Calculated properties

At the r²SCAN level, cubic NbNi₂ in Fd3̄m, No. 227 shows a lattice parameter a of 6.730 angstrom, a ρ_calc of 9.164 g/cm3, an average nearest-neighbor distance ⟨dNN⟩ of 2.516 angstrom, a shortest Ni–X distance (X in the first shell) of 2.380 angstrom and a distance from Ni to its farthest first-shell neighbor of 2.380 angstrom.
According to r²SCAN, rhombohedral BaCaBiBr in R3̄m, No. 166 (-3% uniaxial strain along [1-100]) has a lattice parameter a of 5.202 angstrom, a unit-cell edge length c of 39.62 angstrom, a ρ_calc of 4.900 g/cm3, an average nearest-neighbor distance ⟨dNN⟩ of 3.212 angstrom, a shortest Bi–X distance (X in the first shell) of 3.170 angstrom and a distance from Bi to its farthest first-shell neighbor of 3.763 angstrom.
According to r²SCAN, rhombohedral Pt₃Cu₂ in R3̄m, No. 166 (at 20 GPa) has a lattice parameter a of 2.662 angstrom, a unit-cell edge length c of 31.73 angstrom, a ρ_calc of 18.22 g/cm3, an average nearest-neighbor distance ⟨dNN⟩ of 2.563 angstrom, a shortest Cu–X distance (X in the first shell) of 2.561 angstrom and a distance from Cu to its farthest first-shell neighbor of 2.662 angstrom.
At the r²SCAN level, tetragonal TiTaNiCu₂ in P4/nmm, No. 129 shows a lattice parameter a of 3.122 angstrom, a unit-cell edge length c of 13.96 angstrom, a ρ_calc of 10.12 g/cm3, an average nearest-neighbor distance ⟨dNN⟩ of 2.539 angstrom, a shortest Ni–X distance (X in the first shell) of 2.489 angstrom and a distance from Ni to its farthest first-shell neighbor of 2.619 angstrom.
At the HSE level, tetragonal Cu₂CdHfSe₄ in I4̄2m, No. 121 (+1% uniaxial strain along [001]) shows a lattice parameter a of 5.857 angstrom, a unit-cell edge length c of 11.57 angstrom, a ρ_calc of 6.142 g/cm3, an average nearest-neighbor distance ⟨dNN⟩ of 2.497 angstrom, a shortest Se–X distance (X in the first shell) of 2.466 angstrom and a distance from Se to its farthest first-shell neighbor of 2.659 angstrom.
At the HSE06+D3 level, fcc argon in Fm3̄m, No. 225 (remark: doubtful: two programs disagree under rVV10) shows a lattice parameter a of 5.543 angstrom, an average nearest-neighbor distance ⟨dNN⟩ of 3.919 angstrom and a shortest interatomic distance involving Ar of 3.919 angstrom. When Ar (Fm-3m) is measured, a = 5.31 Å (fcc).
At the r2SCAN+D3(BJ) level, monoclinic Hf₂ZrSe₄Te₂ in Cm, No. 8 (at 8 GPa) shows a lattice parameter a of 19.13 angstrom, a b lattice parameter of 3.670 angstrom, a unit-cell edge length c of 5.931 angstrom, a ρ_calc of 8.128 g/cm3, an average nearest-neighbor distance ⟨dNN⟩ of 2.656 angstrom and a shortest Te–X distance (X in the first shell) of 2.800 angstrom.
According to HSE06+D3, monoclinic C₁₂H₁₀O₂ in P2₁/c, No. 14 has a lattice parameter a of 9.053 angstrom, a b lattice parameter of 5.920 angstrom, a unit-cell edge length c of 9.439 angstrom, a ρ_calc of 1.276 g/cm3, an average nearest-neighbor distance ⟨dNN⟩ of 1.163 angstrom and a β (conventional cell) of 106.7 °.
At the HSE level, rhombohedral K₂InBiI₆ in R3, No. 146 shows a lattice parameter a of 8.624 angstrom, a unit-cell edge length c of 22.45 angstrom, a ρ_calc of 4.007 g/cm3 and an average nearest-neighbor distance ⟨dNN⟩ of 3.217 angstrom.
According to r²SCAN, monoclinic CoCu₂Al₄ in C2/m, No. 12 (+2% biaxial strain in the (001) plane) has a lattice parameter a of 8.504 angstrom, a b lattice parameter of 2.830 angstrom, a unit-cell edge length c of 7.791 angstrom, a ρ_calc of 5.210 g/cm3, an average nearest-neighbor distance ⟨dNN⟩ of 2.543 angstrom and a shortest Cu–X distance (X in the first shell) of 2.612 angstrom.
According to r²SCAN, hexagonal Mo₄GaGeC₂ in P6̄m2, No. 187 (-4.5% uniaxial strain along [0001]) has a lattice parameter a of 3.168 angstrom, a unit-cell edge length c of 12.16 angstrom, a ρ_calc of 8.644 g/cm3, an average nearest-neighbor distance ⟨dNN⟩ of 2.262 angstrom, a shortest Ge–X distance (X in the first shell) of 2.638 angstrom and a distance from Ge to its farthest first-shell neighbor of 2.638 angstrom.
At the r²SCAN level, MoPO5 in C2/c (at 8 GPa) shows a lattice parameter a of 7.399 angstrom, a b lattice parameter of 6.718 angstrom, a unit-cell edge length c of 7.237 angstrom, a ρ_calc of 4.439 g/cm3, an average nearest-neighbor distance ⟨dNN⟩ of 1.619 angstrom and a distance from P to its farthest first-shell neighbor of 1.529 angstrom. Measurements on MoPO5 (P4/n) at ambient pressure find a density of 4.19 g/cm³ (single crystal, X-ray density, X-ray diffraction).